Computed values

| compound | case | functional | remark | Arrhenius activation energy of the forward reaction (250 °C) [eV] | log10 of the rate constant of the forward reaction in s⁻¹ (250 °C) | log10 of the forward rate per site in s⁻¹, ignoring the reverse reaction (250 °C) |
|---|---|---|---|---|---|---|
| clean (111) facet of Cu | reaction C7H5O2* → C7H5O* + O* at a full inhibitor layer of benzoic acid (bound by PhCOOH → C7H5O2* + ½ H2; 5.4 per nm²), simulation cell cross-section 1.48 nm² | transition-state theory on optB88-vdW//r²SCAN+rVV10 | r2SCAN+rVV10 missed its lab check on layers' densities and losses; other bonds change too; with estimated vibrations | 2.33 | -9.3 | -9.3 |